DFT results

1. IGZO (InGaZnO4), primary knock-on oxygen atom, layered, Ga/Zn-ordered structure, axes b < a < c, bonded to 2 Ga and 2 Zn, 182-atom cell at 0 K, kicked about 3° off the line of one of its bonds, towards that neighbour, 3° from pointing at a bonded neighbour, 82° from the c axis, on a line that passes 0.1 Å from the Ga atom 1.9 Å ahead, one trajectory after a recoil of 35.7 eV: r2SCAN molecular dynamics (remark: may be off, as a trajectory didn't conserve energy well) closest In-In approach in the cell 3.06 Å, closest In-O approach in the cell 1.89 Å, closest In-Zn approach in the cell 2.47 Å, closest O-O approach in the cell 1.38 Å, closest O-Zn approach in the cell 1.52 Å, closest Zn-Zn approach in the cell 2.65 Å